DFT results

r2SCAN+rVV10 predicts that Hf0.5Zr0.5O2:Ga (Pca2₁, 6.25% cation-site substitution, 1.56% of O sites vacant for charge balance) ((001) film, +2% epitaxial strain, one Hf15Zr15Ga2O63 SQS supercell) has a mean BEC of Ga of 3.45 e, a mean BEC of Hf of 5.21 e, a mean BEC of Zr of 5.28 e and a mean BEC of O of -2.61 e.

r2SCAN+rVV10 predicts that wurtzite GaN with 4.17% Mg and 4.17% Ge on the cation sublattice (fully relaxed Ga44Mg2Ge2N48 supercell, one special quasi-random structure) has an average Born effective charge of Ga perpendicular to the c axis of 2.64 e, a mean Z*_zz of Ga (z ∥ c) of 2.77 e, an average Born effective charge of Mg perpendicular to the c axis of 1.86 e, a mean Z*_zz of Mg (z ∥ c) of 1.98 e, an average Born effective charge of Ge perpendicular to the c axis of 3.07 e and a mean Z*_zz of Ge (z ∥ c) of 3.18 e.

r2SCAN+rVV10 predicts that wurtzite GaN with 4.17% Li and 4.17% P on the cation sublattice (fully relaxed Ga44Li2P2N48 supercell, one special quasi-random structure) has an average Born effective charge of Ga perpendicular to the c axis of 2.65 e, a mean Z*_zz of Ga (z ∥ c) of 2.78 e, an average Born effective charge of Li perpendicular to the c axis of 0.94 e, a mean Z*_zz of Li (z ∥ c) of 1.02 e, an average Born effective charge of P perpendicular to the c axis of 3.52 e and a mean Z*_zz of P (z ∥ c) of 3.52 e.

r2SCAN+rVV10 predicts that wurtzite GaN with 16.7% Sc on the cation sublattice ((0001) film, +3% epitaxial strain, one Ga40Sc8N48 SQS supercell) has an average Born effective charge of Ga perpendicular to the c axis of 2.71 e, a mean Z*_zz of Ga (z ∥ c) of 2.81 e, an average Born effective charge of Sc perpendicular to the c axis of 2.96 e, a mean Z*_zz of Sc (z ∥ c) of 3.44 e, an average Born effective charge of N perpendicular to the c axis of -2.75 e and a mean Z*_zz of N (z ∥ c) of -2.91 e.